Simulation summary

crystal & symmetry & system & functional & remark & result \\
\hline
Al$_{3}$SbO$_{7}$ & R3m, no. 160 & - & r2SCAN meta-GGA & - & second-order elastic constant C$_{13}$ 89.69 GPa; second-order elastic constant C$_{33}$ 183.0 GPa; second-order elastic constant C$_{44}$ 85.97 GPa; Hill-averaged Poisson ratio 0.279; longitudinal sound velocity v$_{l}$ (polycrystalline) 7.554 km s⁻¹; polycrystalline shear wave velocity 4.181 km s⁻¹ \\
Y$_{3}$CoAg$_{2}$ & P4/mmm, no. 123 & - & r2SCAN meta-GGA & - & second-order elastic constant C$_{13}$ 54.49 GPa; second-order elastic constant C$_{33}$ 113.2 GPa; second-order elastic constant C$_{44}$ 36.66 GPa; largest on-site spin moment 1.532 μ_B; Hill-averaged Poisson ratio 0.294; longitudinal sound velocity v$_{l}$ (polycrystalline) 4.211 km s⁻¹ \\
TaTe$_{2}$ & R3m, no. 160 & at a pressure of 6 GPa & vdW-DF-C09 & - & second-order elastic constant C$_{13}$ 40.87 GPa; second-order elastic constant C$_{33}$ 158.3 GPa; second-order elastic constant C$_{44}$ 35.25 GPa; Hill-averaged Poisson ratio 0.273 \\
ordered Zr$_{0.5}$Ti$_{0.5}$PdSi & R3m, no. 160 & - & r2SCAN meta-GGA & - & second-order elastic constant C$_{13}$ 99.32 GPa; second-order elastic constant C$_{33}$ 260.5 GPa; second-order elastic constant C$_{44}$ 53.89 GPa; Hill-averaged Poisson ratio 0.321; longitudinal sound velocity v$_{l}$ (polycrystalline) 6.076 km s⁻¹; polycrystalline shear wave velocity 3.117 km s⁻¹ \\
KAlBiH & P3m1 & - & DFT (PBEsol) & - & second-order elastic constant C$_{13}$ 10.85 GPa; second-order elastic constant C$_{33}$ 25.02 GPa; second-order elastic constant C$_{44}$ 13.17 GPa; Hill-averaged Poisson ratio 0.234; longitudinal sound velocity v$_{l}$ (polycrystalline) 3.162 km s⁻¹; polycrystalline shear wave velocity 1.863 km s⁻¹ \\
MgPd$_{2}$Ag & P4/mmm, no. 123 & - & AM05 & - & second-order elastic constant C$_{13}$ 124.6 GPa; second-order elastic constant C$_{33}$ 150.3 GPa; second-order elastic constant C$_{44}$ 84.24 GPa; Hill-averaged Poisson ratio 0.348; longitudinal sound velocity v$_{l}$ (polycrystalline) 4.505 km s⁻¹; polycrystalline shear wave velocity 2.177 km s⁻¹ \\
MnCo$_{2}$Pt$_{9}$ & P4/mmm, no. 123 & - & DFT (PBEsol) & - & second-order elastic constant C$_{13}$ 208.0 GPa; second-order elastic constant C$_{33}$ 360.9 GPa; second-order elastic constant C$_{44}$ 132.5 GPa; largest on-site spin moment 3.732 μ_B; Hill-averaged Poisson ratio 0.320; longitudinal sound velocity v$_{l}$ (polycrystalline) 4.616 km s⁻¹ \\
La$_{3}$Au$_{3}$Sb$_{2}$AsH$_{3}$ & R3, no. 146 & - & r2SCAN meta-GGA & - & second-order elastic constant C$_{13}$ 46.88 GPa; second-order elastic constant C$_{33}$ 103.5 GPa; second-order elastic constant C$_{44}$ 47.36 GPa; Hill-averaged Poisson ratio 0.274; longitudinal sound velocity v$_{l}$ (polycrystalline) 3.869 km s⁻¹; polycrystalline shear wave velocity 2.160 km s⁻¹ \\
HfCd & P4/nmm & - & r2SCAN meta-GGA & - & second-order elastic constant C$_{13}$ 64.71 GPa; second-order elastic constant C$_{33}$ 116.6 GPa; second-order elastic constant C$_{44}$ 54.72 GPa; Hill-averaged Poisson ratio 0.303; longitudinal sound velocity v$_{l}$ (polycrystalline) 3.526 km s⁻¹; polycrystalline shear wave velocity 1.873 km s⁻¹ \\
NbTe & P6$_{3}$/mmc, no. 194 & - & AM05 & - & second-order elastic constant C$_{13}$ 124.3 GPa; second-order elastic constant C$_{33}$ 236.4 GPa; second-order elastic constant C$_{44}$ 133.5 GPa; Hill-averaged Poisson ratio 0.285; longitudinal sound velocity v$_{l}$ (polycrystalline) 5.014 km s⁻¹; polycrystalline shear wave velocity 2.749 km s⁻¹ \\
VCu$_{3}$ & P6$_{3}$/mmc, no. 194 & - & DFT (PBEsol) & not the ground state & second-order elastic constant C$_{13}$ 96.72 GPa; second-order elastic constant C$_{33}$ 296.5 GPa; second-order elastic constant C$_{44}$ 64.54 GPa; largest on-site spin moment 1.209 μ_B; Hill-averaged Poisson ratio 0.334; longitudinal sound velocity v$_{l}$ (polycrystalline) 5.418 km s⁻¹ \\
KRhSe$_{2}$ & R$\bar{3}$m, no. 166 & - & DFT (PBEsol) & - & second-order elastic constant C$_{13}$ 36.03 GPa; second-order elastic constant C$_{33}$ 67.48 GPa; second-order elastic constant C$_{44}$ 28.71 GPa; Hill-averaged Poisson ratio 0.276; longitudinal sound velocity v$_{l}$ (polycrystalline) 4.205 km s⁻¹; polycrystalline shear wave velocity 2.341 km s⁻¹ \\